Computed values

## Be2HgZnS4 in P3m1
PBEsol results
remark: doubtful
static relative permittivity: 10.5

## Sr2CaF6 in Immm
r2SCAN results
static relative permittivity: 7.1

## Li2ThSnSe4 in P2/m, under biaxial strain of -3% in the (001) plane
r2SCAN results
remark: doubtful
static relative permittivity: 38.6

## Sr4In6O12Te in I-43m
r2SCAN results
static relative permittivity: 9.5

## wolframite indium orthotantalate, under +6.75% shear between [100] and [010]
PBEsol results
static relative permittivity: 18.2

## Fr3TeS in P-6
r2SCAN results
static relative permittivity: 8.0

## AgCaAsS4 in I-4
r2SCAN results
static relative permittivity: 8.0

## Rb2PdHg2Cl8 in C2/m, +1.5% shear strain between [010] and [001]
r2SCAN results
static relative permittivity: 7.5

## Mg2Cd2Zn2Se3S3 in P1
PBEsol results
static relative permittivity: 8.9

## MgZn3Te2SSe in Amm2
PBEsol results
remark: doubtful
static relative permittivity: 10.3

## CdSiF6 in R-3
SG4 results
static relative permittivity: 5.3

## In5P3S3 in Pmm2
PBEsol results
remark: doubtful
static relative permittivity: 13.0

## SiCO2Cl in C2/m
r2SCAN results
static relative permittivity: 3.7

## MgGa2Se2Te2 in C2, under biaxial strain of -1% in the (100) plane
PBEsol results
static relative permittivity: 11.2

## RhAsSe in P213, 10 GPa
r2SCAN results
static relative permittivity: 21.3

## Rb2Ga2SeTe3 in C2
r2SCAN results
static relative permittivity: 10.2

## SrZnOTe in P63mc
r2SCAN results
static relative permittivity: 10.9

## Na2Cd2SSe2 in C2/m
r2SCAN results
static relative permittivity: 10.2

## TlInH2S2 in P-1
r2SCAN+D3(BJ) results
static relative permittivity: 7.6

## KCaYF6 in P-6
r2SCAN results
static relative permittivity: 8.9

## BaIn2O4 in Fd-3m
PBEsol results
static relative permittivity: 11.2

## CsICl2 in P63/mmc, on the lattice of RbICl2
r2SCAN results
static relative permittivity: 4.6

## orthorhombic vanadia in Pmmn
r2SCAN results
remark: doubtful: two programs disagree under PBEsol
static relative permittivity: 16.6
experiment: static permittivity = 14

## strontium metatantalate in C2/m, under +1.2% shear between [100] and [010]
PBEsol results
static relative permittivity: 13.0
experiment: unstrained SrTa2O6 (phase not stated): static permittivity = 110

## BaCdOSe in P63mc, under biaxial strain of -0.75% in the (0001) plane
PBEsol results
static relative permittivity: 11.7

## ScCa2BiO6 in R3
PBEsol results
static relative permittivity: 17.2

## AcHgO6I in P312, +3% biaxial strain in the (0001) plane, other dimensions held
r2SCAN results
static relative permittivity: 18.1

## SrCdF4 in I41/a, keeping the SrZnF4 lattice
r2SCAN results
static relative permittivity: 8.8

## MgGa4O7 in C2/c, 1.5 GPa
PBEsol results
static relative permittivity: 25.8

## MgGa2SeSTe2 in P1
PBEsol results
static relative permittivity: 10.9

## YBiO4 in I41/amd
r2SCAN+D3(BJ)-ATM results
static relative permittivity: 16.5

## Rb2InLaS4 in P2/m
r2SCAN results
static relative permittivity: 15.3